DFT results

At the PBEsol level, a Cd-for-Cu substitution in CuLi5O4 (C2/m, No. 12) (1 of 7 replaced) shows an energy of substitution of 0.7 eV.